DFT results

wurtzite AlN with In on 16.7% of the cation sites and Gd on 16.7% of the cation sites, stress-free, one quasi-random Al32In8Gd8N48 cell | r²SCAN (remark: not checked against measurements) | lattice constant a: 3.300 Å | lattice constant c: 5.243 Å
reaction Ru(tmm)(CO)3(g) + 4 (CH3)2NNH2(g) → Ru(s) + 4 CH3NCH2(g) + 4 HCN(g) + 3 CO(g) + 7 H2(g), tmm: trimethylenemethane | r2SCAN+rVV10//rev-vdW-DF2 (remark: this method missed its lab check, putting depositions too far uphill) | electronic reaction energy: 10.97 eV | reaction free energy with each gas at 1 bar (200 °C): -0.15 eV | reaction free energy with each gas at 1 bar (300 °C): -2.02 eV | reaction free energy with each gas at 1 bar (400 °C): -3.91 eV
N vacancy near the interface of a Si3N4 layer on the polar faces of GaN, 6.0 Å deep in GaN from interface 2, the N-polar (000-1) face of GaN in contact with Si3N4, 4-fold Ga coordinated | HSE06 (remark: one site in one model; this method missed its lab check) | mass-weighted displacement ΔQ between the charge states (+3/+1): 7.4 amu^½ Å
methylated a-SiO2 slab modeling SiOCH, bearing 2.8 Si-CH3 groups and 1.4 OH groups per nm², reaction [C2H3O2]* + RuCpEt(CO)2 → [C2H3O2]Ru(C5H5)Et(CO)* + CO (RuCpEt(CO)2 = dicarbonyl(cyclopentadienyl)(ethyl)ruthenium) at a full inhibitor layer of acetic acid (bound by AcOH + OH* → C2H3O2* + H2O; 0.7 per nm²), 1.45 nm² of surface per supercell | optB88-vdW//r2SCAN+rVV10 (remark: not checked against measurements; an unconfirmed saddle; one patch of a glass that a learned potential made; the slab may have a lower form) | transition-state energy (relative to the separated reactants): 1.67 eV | activation barrier (from the adsorbed state): 2.42 eV
ionizing collision of an electron with a free WH2Cl2 molecule producing WHCl2 + H⁺ + 2e | ωB97M-V//ωB97X-D3(BJ) (remark: not checked against measurements) | thermochemical threshold energy at 0 K: 16.37 eV
interstitial Ca in a-C:H (36 at.% H), charge state +1, averaged over cells | PBEsol on r2SCAN geometries (remark: not checked against measurements; the glass is a bond-switching model; charge or spin leaves the guest in some cells) | barrier to migrate 10 Å from its lowest site: 1.78 eV
PtAl in P2_13, #198, freestanding 1.58-nm-diameter nanowire oriented along the [100] direction, 66 atoms per unit cell, composition Al33Pt33 | PBEsol on rescaled r2SCAN geometries (remark: not checked against measurements) | excess energy over the bulk crystal (0 K): 0.445 eV/atom | excess energy per nominal surface area (0 K): 1.95 J/m²
aqueous cleavage of the Si-Si bond of SiH2-SiH2 in the ring SiH2(SiH2)3 (a cluster model of amorphous silicon) by HF, with 3 extra explicit water molecules and 1 M etchant, via an associative route | ωB97M-V/SMD//B3LYP-D4 (remark: this method missed its lab check) | electronic energy of the product complex relative to the separated reactants: -145.0 kJ/mol
additional copper atom in the amorphous Na2Si2O5 matrix, charge q = +2, EF − E_VBM = Eg/2, mean of the per-cell minimum-energy sites | r2SCAN+rVV10 on r2SCAN geometries (remark: not checked against measurements; a learned potential made the glass) | solution energy (against bulk Cu): 2.02 eV | solution energy (against a free Cu atom): -2.11 eV
single gas-phase pair of neutral Ar and Bi atoms, lowest-energy state found, classical scattering from the repulsive branch, Bi incident on Ar at rest, as a function of laboratory energy | scalar-relativistic r2SCAN (remark: not checked against measurements) | nuclear stopping cross section (at 623 eV): 852 eV Å² | nuclear stopping cross section (at 1869 eV): 1530 eV Å² | nuclear stopping cross section (at 6231 eV): 2670 eV Å² | nuclear stopping cross section (at 18694 eV): 4080 eV Å²
initially bare C-type (bixbyite) Y2O3(111) after HF adsorption to a surface coverage of 0.5 per square nanometer, periodic surface cell, 1.94 nm² in area | r2SCAN+rVV10 (remark: from a provisional projection) | mean F-Y ICOHP (added F bonded to 3 Y): -2.06 eV | mean F-Y bond order ICOBI (added F bonded to 3 Y): 0.23
reduced-density amorphous InGaZnO4 (ρ = 5.53 g cm⁻³), O atom (bonded to 1 In and 2 Ga; 3.76 Å from the defect) at interstitial H (charge -1; as a hydroxyl; nearest metals In at 2.6 Å, Ga at 2.6 Å, Ga at 3.1 Å, In at 3.3 Å and Ga at 3.4 Å) | r²SCAN (remark: not checked against measurements; a learned potential made the glass; metals trap two of the electrons, and in HSE06 such forms are almost never as stable as charge +1; without the cell's charged background, about 0.2 eV higher per unit of positive charge; with the core hole its sign may differ) | initial-state O 1s binding-energy shift (relative to its element's mean in the defect-free film): 0.14 eV | initial-state O 1s binding-energy shift (relative to the same atom without the defect): -0.25 eV